Simulation summary

Formula  Symmetry  System  Method  Remark  Result  lab value
Fr₃As  No. 194  (0001) surface plane, thickness t = 17.0 Å  r2SCAN+D3(BJ)+SOC  -  electronic DOS in a window of about ±0.2 eV centered on the Fermi energy 0.668 states/eV per atom  -
Cd₈STe₇  No. 38  neutral tellurium vacancy (VTe) (site 1 of 4), supercell of 32 atoms  HSE06  -  calculated maximum gap around the Fermi energy 1.427 eV; calculated energy gap between occupied and unoccupied states 1.427 eV  -
HgZn₂S₃  No. 25  cadmium dopant on a mercury site (CdHg), 25% Cd doping  LDA  -  calculated maximum gap around the Fermi energy 1.030 eV; calculated energy gap between occupied and unoccupied states 1.030 eV  -
MoIr₂Al  No. 123  (110) surface plane, thickness t = 8.0 Å  LDA  doubtful: it includes the strain energy of another functional's geometry  surface formation energy 3.18 J/m^2  -
Co5PdNi6  Cmmm  -  r2SCAN  -  net spin moment 1.19 μ_B/atom  -
La₂Fe₂O₃S₂  No. 139  (100) surface plane, thickness t = 3.9 Å  r2SCAN  -  net spin moment 0.89 μ_B/atom  -
ZrV2O7  Pa-3  Y substituting for Zr, 1 in 4  r2SCAN+D3(BJ)-ATM  -  calculated maximum gap around the Fermi energy 2.983 eV; calculated energy gap between occupied and unoccupied states 0.000 eV  undoped ZrV2O7 (Pa-3): optical gap 2.05 eV (ceramic, 298 K, UV-vis absorption)
Pd₄Si  No. 125  (100) surface plane, thickness t = 11.0 Å  r2SCAN  -  WF 4.32 eV  -
Mg3RhPd2Ga3  P-62m  In substituting for Mg, 1 in 9  PET-OMat-S (machine-learned potential)  -  substitution energy 0.51 eV  -
Ta2WCN2  P1  S substituting for N (site 2 of 2), 1 in 12  PBEsol  doubtful: it relaxed to a cell whose proportions differ from the given one's by over 8%  substitution energy 3.30 eV  -
CaRh₂Si₂  No. 139  (100) surface plane, thickness t = 8.1 Å  r2SCAN+SOC  -  electronic DOS in a window of about ±0.2 eV centered on the Fermi energy 0.400 states/eV per atom  -
HfTeH₂  No. 160  -  SevenNet-l3i5 (machine-learned potential)  -  cell volume per atom 14.7 Å³/atom  -
Pb₄SeTe₃  No. 12  neutral selenium vacancy (VSe), 48-atom supercell, referenced to the pure elements  BEEF-vdW  doubtful: it includes the strain energy of another functional's geometry  formation energy E_f 2.25 eV  -
TaWSi₄  No. 12  neutral silicon vacancy (VSi) (next to 5 Si, 2 Ta and 3 W), supercell of 36 atoms  PBEsol  -  electronic DOS in a window of about ±0.4 eV centered on the Fermi energy 0.328 states/eV per atom  -
Au3Sn2Sb  C2/c  (001) surface, 9.5 Å film  r2SCAN  -  surface formation energy 0.61 J/m^2  -
Y₂SnC  No. 194  (112̄0) surface plane, thickness t = 9.0 Å  r2SCAN+SOC  -  WF 2.96 eV  -